First-principles data

Formula	Space group	Functional	Formation energy [eV/atom]
InTiZrN	P6_3mc	r²SCAN	-1.19